{"formula": "trigonal Mg4Nb2O9", "sg": "P-3c1", "case": "V_O^0 defect", "xc": "DFT-r2SCAN", "net moment change per monovacancy (ΔM_vac) [μ_B]": 0.00}
{"formula": "Al-doped 4H-SiC (10^20.2 cm⁻³) grown at 2200 °C with an anion share of 0.8", "xc": "r2SCAN", "remark": "in holes, at the solubility limit", "log10 of the doping limit in cm⁻³": 20.62}